compound & system & method & remark & result \\
\hline
dimer-reconstructed Si(100)-(2×1) surface with each dimer atom capped by one I & etch step (*Si)2(*SiI)SiI → the surface without it + SiI2(g) (SiI2 leaving, with its neighbour's I), 1.18 nm² slab cell & r2SCAN+rVV10 & this method missed its lab check on barriers; for the first to leave a perfect terrace; includes the strain of a crowded layer; the saddle may be that of another motion & activation barrier 4.38 eV \\
otherwise uncovered (101̄0) surface of InN & reaction CH3* + H* → CH2* + H2(g) (elimination from an adsorbed fragment; the group's H leaves with the other site's H, and its C atom bonds to that site) at two bonded surface atoms (In-CH3 and N-H), in-plane supercell area 1.61 nm² & r2SCAN+rVV10 & not checked against measurements; other bonds change too & activation barrier 3.50 eV; reverse barrier (from an intermediate) 2.18 eV \\
clean monoclinic ZrO₂(1̄11) surface & etch step NF3(g) → 2 F (each on 1 Zr) + F (on 2 Zr) + N (on 1 O), which forms NO, with the surface's Zr-O and Zr-O parted, where the NO is held as a cation (NF3 breaking its N-F bond), 1.33 nm² slab cell & r2SCAN+rVV10 & not checked against measurements & activation barrier (from the adsorbed state) 0.25 eV; transition-state energy (relative to the separated reactants) -0.23 eV; reverse barrier 5.19 eV; overall barrier (largest rise from any state to a later one) 0.25 eV \\
otherwise H-saturated Ge(001)(2×1) & reaction SiCl3* + H* → SiCl2* + HCl(g) (elimination from an adsorbed fragment; the group's Cl leaves with the other site's H, and its Si atom bonds to that site) at neighbouring atoms of two dimers in one row (Ge-SiCl3 and Ge-H), in-plane supercell area 2.56 nm² & HSE06-D3(BJ)//r2SCAN+rVV10 & not checked against measurements & activation barrier 2.90 eV; reverse barrier (from the adsorbed products) 1.31 eV \\
chlorinated α-Al₂O₃(0001) surface with 5.1 terminal Cl/nm² and 5.1 bridging OH/nm² & etch step *AlCl + HF(g) → *AlCl-F + H (on 1 O) (HF splitting its H-F bond), A_cell = 1.37 nm² & rev-vdW-DF2//r2SCAN+rVV10 & not checked against measurements; the saddle may be that of another motion & activation barrier (from the adsorbed state) 0.28 eV; transition-state energy (relative to the separated reactants) -0.18 eV; reverse barrier 0.23 eV \\
bare monoclinic HfO2(-111) & etch step *HfBr + HBr(g) → *HfBr-Br + H (on 1 O), where Br is shared with Hf (HBr splitting its H-Br bond; once the site has reacted with 1 HBr), 1.31 nm² cell & HSE06-D3(BJ)//r2SCAN+rVV10 & not checked against measurements; the saddle may be that of another motion & activation barrier (from an intermediate) 0.37 eV; transition-state energy (relative to the separated reactants) -0.46 eV \\
β-Si3N4(0001) with 6.0 Cl and 6.0 NH per nm² & etch step (*N)2(*NH)SiCl + HF(g) + HF(g) → (*N)(*NH)SiClF + *NH + HF(g) (HF breaking the Si-N back bond (to *N), with a second HF as the proton's relay), 1.50 nm² cell & RPBE//r2SCAN+rVV10 & r2SCAN+rVV10 missed its lab check on barriers; a higher saddle may lie on the way; the saddle covers only a later part of the step & activation barrier (from the adsorbed state) 2.71 eV; transition-state energy (relative to the separated reactants) 2.57 eV \\
hydrogen-passivated germanium (001) surface with 2×1 periodicity & reaction SiHCl3(g) + H* → SiHCl2* + HCl(g) (exchange with a surface group; the molecule's Si atom gives one of its own H atoms to the leaving group, and takes the surface's) at a surface Sn atom next to Ge, in-plane supercell area 2.56 nm² & ωB97M-V//r2SCAN+rVV10 with a CCSD(T) cluster correction & not checked against measurements & activation barrier (from an intermediate) 1.95 eV; transition-state energy (relative to the separated reactants) 1.57 eV; reverse barrier (from the adsorbed products) 1.39 eV; overall barrier (largest rise from any state to a later one, desorption included) 1.96 eV \\
H/Si₀.₅Ge₀.₅(100)-(2×1) with 1 H on every dimer atom & reaction Si-H* + ZrCp(NMe2)3 → Si-Zr(C5H5)(NMe2)2* + HNMe2 (ligand exchange on a hydrogen-ended surface), in-plane supercell area 1.22 nm² & HSE06-D3(BJ)//r2SCAN+rVV10 & not checked against measurements; a lower path may exist; one random arrangement of the alloy & activation barrier (from the adsorbed state) 0.50 eV; transition-state energy (relative to the separated reactants) -0.31 eV; reverse barrier (from the adsorbed products) 0.68 eV; overall barrier (largest rise from any state to a later one, desorption included) 0.50 eV \\
OH-terminated SiO₂(101) (α-cristobalite, single silanols, 4.9 OH nm⁻²) & etch step (*O)3SiF + Cl2(g) → (*O)2SiClF + *OCl (Cl2 breaking the Si-O back bond), A_cell = 1.63 nm² & HSE06-D3(BJ)//r2SCAN+rVV10 & r2SCAN+rVV10 missed its lab check on barriers; a lower path may exist & activation barrier (from the adsorbed state) 3.76 eV; transition-state energy (relative to the separated reactants) 3.41 eV; reverse barrier 1.48 eV; overall barrier (largest rise from any state to a later one) 3.76 eV \\
H-terminated InP(001)-(2×2) & reaction GaCl3(g) + H* → GaCl2* + HCl(g) (exchange with a surface group; the molecule's Cl atom bonds to the surface group's H atom, and the rest of the molecule stays on the surface) at a surface P atom, one hydrogen atom per dimer, 1.39 nm² surface cell & ωB97M-V//r2SCAN+rVV10 & not checked against measurements; the saddle may be that of another motion & activation barrier (from the adsorbed state) 2.05 eV; transition-state energy (relative to the separated reactants) 0.11 eV; reverse barrier (from the adsorbed products) 0.13 eV; overall barrier (largest rise from any state to a later one, desorption included) 2.26 eV \\
non-crystalline ZnSnO₃ & reaction Sn-O + NH3 → Sn-NH2 + H-O of one molecule with one Sn-O bond, one typical site: 2.03 Å bond, attacked Sn with 6 O neighbors, leaving O with 1 Zn and 2 Sn neighbors, angles to the bond 106° and 128° & r2SCAN+rVV10 & barely checked against measurements; a learned potential made the glass; other bonds change too; probably about 0.2 eV too low, to judge by coupled cluster on molecules; the search is unsure in glasses with a metal; includes the molecule's move from another atom, where it may react more easily; a higher saddle may lie on the way & activation barrier (from the molecule's lowest state beside the bond) 1.27 eV \\